ordered W0.5Mo0.5Te2 (space group P21/m, no. 11), substitutional Ta impurity at the W site (Ta_W), 1 out of 4 | rVV10 | density of states within about 0.4 eV of the Fermi energy: 0.358 states/eV per atom
Nb2CAs MAX phase, substitutional B impurity at the C site (B_C), B doping level: 25% | SCAN | density of states within about 0.4 eV of the Fermi energy: 0.298 states/eV per atom
Hf1 N6 Nb4 Ta1 (space group Pm, no. 6), neutral vacancy on the N sublattice (V_N) (next to 1 Hf, 3 Nb and 2 Ta), 24-atom supercell | r²SCAN | density of states within about 0.4 eV of the Fermi energy: 0.285 states/eV per atom
HfSSe (space group P-6m2), neutral S interstitial, 24-atom cell | rev-vdW-DF2 | density of states within about 0.4 eV of the Fermi energy: 0.167 states/eV per atom
K2InAl (space group I-4m2) | PBEsol | density of states within about 0.4 eV of the Fermi energy: 0.157 states/eV per atom
Pt3In7 (space group Im-3m) | MS2 | density of states within about 0.4 eV of the Fermi energy: 0.261 states/eV per atom
In2GaTe3 (space group Immm), neutral Te vacancy (site 1 of 2), 30-atom cell | PBE | density of states within about 0.4 eV of the Fermi energy: 0.452 states/eV per atom
ordered In0.75Ga0.25Sb (space group R3m, no. 160), neutral antisite In on the Sb sublattice (In_Sb) (site 4 of 4), 32-atom supercell | r²SCAN | density of states within about 0.4 eV of the Fermi energy: 0.160 states/eV per atom
Mn1 Pd2 (space group Pnma, no. 62), substitutional Cr impurity at the Mn site (Cr_Mn), 1 out of 8 | PBEsol | density of states within about 0.4 eV of the Fermi energy: 0.633 states/eV per atom | spin polarisation in the vicinity of the Fermi level: -13.58 % | total spin magnetic moment of the cell: 0.698 μB | highest spin magnetic moment among all atomic sites: 3.755 μB
C1 Mo3 N3 Nb1 (space group P3m1, no. 156) | r²SCAN | density of states within about 0.4 eV of the Fermi energy: 0.344 states/eV per atom
Cr1 N4 Ti3 (space group P4/mmm, no. 123), substitutional S impurity at the N site (S_N) (next to 1 Cr and 5 Ti), 1 out of 16 | r²SCAN | density of states within about 0.4 eV of the Fermi energy: 0.418 states/eV per atom | spin polarisation in the vicinity of the Fermi level: 0.45 % | total spin magnetic moment of the cell: 0.615 μB | highest spin magnetic moment among all atomic sites: 2.828 μB
beta-TiCl3 (space group P63/mcm), Mn substituting for Ti, 1 in 6 | PBE | density of states within about 0.4 eV of the Fermi energy: 0.297 states/eV per atom | spin polarisation in the vicinity of the Fermi level: 6.47 % | total spin magnetic moment of the cell: 4.987 μB | highest spin magnetic moment among all atomic sites: 4.623 μB
Sn5C3 (space group P-43m), Bi substituting for Sn (4-fold site), 1 in 20 | optB88-vdW | density of states within about 0.4 eV of the Fermi energy: 0.170 states/eV per atom
ordered Hf0.5Ti0.5H2 (space group R-3m, no. 166) | r2SCAN+rVV10 | density of states within about 0.4 eV of the Fermi energy: 0.357 states/eV per atom
As1 P1 Zr1 (space group Pmc21, no. 26) | PBEsol | density of states within about 0.4 eV of the Fermi energy: 0.183 states/eV per atom | alloy formation enthalpy from the Pnma parent compounds ZrAs2 and ZrP2: 22.90 meV/atom
As1 Ni1 Rh1 (space group P4/nmm, no. 129), neutral vacancy on the Rh sublattice (V_Rh), 24-atom supercell | r²SCAN | density of states within about 0.4 eV of the Fermi energy: 0.323 states/eV per atom
ordered ZrAs1.25P0.75 (space group Pm, no. 6) | PBEsol | density of states within about 0.4 eV of the Fermi energy: 0.186 states/eV per atom
Pb4SiGe (space group P4/mmm) | PBEsol | density of states within about 0.4 eV of the Fermi energy: 0.395 states/eV per atom
NaBiH6 (space group R-3), under -1.5% of biaxial strain in the (0001) plane | r²SCAN | density of states within about 0.4 eV of the Fermi energy: 0.049 states/eV per atom
W6MoN7 (space group Cm), neutral N vacancy (site 5 of 7), 42-atom cell | r²SCAN | density of states within about 0.4 eV of the Fermi energy: 0.436 states/eV per atom
As1 Ga6 P2 Sb3 (space group P31m, no. 157) | PBE | density of states within about 0.4 eV of the Fermi energy: 0.069 states/eV per atom
PtCoO2 (space group R-3m) | RPBE | density of states within about 0.4 eV of the Fermi energy: 0.242 states/eV per atom
C2 Hf1 Nb1 (space group P4/mmm, no. 123), substitutional Zr impurity at the Hf site (Zr_Hf), 1 out of 8 | r²SCAN | density of states within about 0.4 eV of the Fermi energy: 0.261 states/eV per atom
NbW2MoS8 (space group P-6m2), neutral S vacancy (site 3 of 4), 36-atom cell | LDA | density of states within about 0.4 eV of the Fermi energy: 0.206 states/eV per atom
MoN (space group P63/mmc) | PW91 | density of states within about 0.4 eV of the Fermi energy: 0.405 states/eV per atom
Ba2 Nb1 O6 Ti1 (space group P4/mmm, no. 123) | PBE | density of states within about 0.4 eV of the Fermi energy: 0.218 states/eV per atom
hexagonal niobium disilicide | SCAN | density of states within about 0.4 eV of the Fermi energy: 0.304 states/eV per atom
CsCl-type ruthenium aluminide, neutral vacancy on the Ru sublattice (V_Ru), 32-atom supercell | PBE | density of states within about 0.4 eV of the Fermi energy: 0.741 states/eV per atom
ordered Hf0.6Zr0.4N (space group R-3m, no. 166), neutral vacancy on the N sublattice (V_N) (site 1 of 3), 30-atom supercell | r²SCAN | density of states within about 0.4 eV of the Fermi energy: 0.307 states/eV per atom
C1 N1 Sc2 (space group P4/mmm, no. 123) | r²SCAN | density of states within about 0.4 eV of the Fermi energy: 0.410 states/eV per atom
C1 Si5 (space group P-6m2, no. 187), substitutional B impurity at the Si site (B_Si) (site 1 of 5), B doping level: 10% | TPSS | density of states within about 0.4 eV of the Fermi energy: 0.149 states/eV per atom
Hf2MoSiC4 (space group P3m1) | PBEsol | density of states within about 0.4 eV of the Fermi energy: 0.525 states/eV per atom